Calculated properties

compound  symmetry  system  theory  theoretical VBM–CBM gap [eV]  experiment
monoclinic Fe9Ge  C2/m  -  DFT-HSE06  0.00  -
L21 GdCu2In  -  -  DFT-r2SCAN  0.00  -
LiTaO3  Cmcm  (010) surface, 15.1 Å film  DFT (LDA)  0.00  bulk LiTaO3 (R3c): band gap = 4.6 eV
orthorhombic Y2IrSi  Amm2  -  DFT-PBEsol  0.00  -
MgIrZn2  I-4m2  -  DFT-r2SCAN  0.00  -
rhombohedral Hg2Zn3SeTe4  R3m  (11-20) surface, 4.4-Å-thick slab  DFT-HSE06  2.53  -
orthorhombic Nb2VGe6  C222  -  DFT-HSE06  0.00  -
monoclinic SnZnS2  Cm  sheet, 2L  GW (G0W0@PBE)  3.05  -
monoclinic Ca2Au2Al  C2/c  (100) surface, 14.8-Å-thick slab  DFT-HSE06  0.00  -
rhombohedral Sc3S2  R-3m  (11-20) surface, 3.6-Å-thick slab  DFT-HSE06  0.00  -
monoclinic Sc5Co2  C2/c  -  DFT-HSE06  0.00  -
Pb4SSe3  C2/m  (010) surface, 10.7 Å film  HISS  0.88  -